DFT results

LAK ΔSCF on r2SCAN geometries predicts that an O atom (of a hydroxyl; neighbours Zn at 1.99 Å (which has 5 O), Zn at 2.00 Å (4 O), In at 2.24 Å (7 O); H at 0.984 Å; 0.98 Å from the defect) at interstitial H (charge -1; as a hydroxyl; nearest metals Ga at 2.4 Å, Zn at 2.5 Å, Zn at 2.6 Å, In at 2.7 Å and In at 2.8 Å) in amorphous InGaZnO4 quenched at 3 K/ps (remark: a learned potential made the glass; metals trap two of the electrons, and in HSE06 such forms are almost never as stable as charge +1; includes a lasting rearrangement of the glass; without the cell's charged background, about 0.2 eV higher per unit of positive charge) has an O 1s XPS binding energy shift vs. the mean over O atoms in the defect-free film of 1.11 eV.
r2SCAN ΔSCF gives the Pt_Hf defect in ordered Hf0.5Zr0.5O2 in Pc (polar orthorhombic phase, Hf and Zr in alternate (001) planes, charge 0, atom: O with 1 Hf at 2.01 Å and 2 Zr at 2.02 to 2.13 Å, 2.9 Å from the defect) (remark: such values missed their lab check) an O 1s XPS chemical shift vs. the equivalent site in the defect-free crystal of -0.59 eV, an O 1s core-level binding energy shift relative to the average over O sites in the perfect crystal of -0.37 eV, an initial-state term of ΔE_B(O 1s) (defective minus perfect crystal, same site) of -0.59 eV and a final-state term of the O 1s CLS (referenced to the equivalent site in the defect-free bulk) of 0.00 eV.